DFT results

Cr(110) on ZrC(110) (rock salt type); r2SCAN+rVV10; spacing 1.54 Å